Computed values

compound  space group  method  average Bader volume of Y [Å³]  average Bader volume of Ru [Å³]  average Bader volume of Ge [Å³]  average Bader volume of Si [Å³]
Y2Ru5GeSi2  P4/mbm, #127  r2SCAN  13.5  18.7  15.2  10.6